First-principles data

compound & symmetry & case & functional & energy of carbon adsorption with the regularized-restored SCAN (r²SCAN) functional [eV] & energy of oxygen adsorption with the regularized-restored SCAN (r²SCAN) functional [eV] & difference in adsorption energies (C minus O) at the r²SCAN level [eV] \\
\hline
(0 1 0)-oriented NiPSn surface & P2₁/c, No. 14 & slab: large & DFT-r2SCAN & 2.96 & 0.02 & 2.934 \\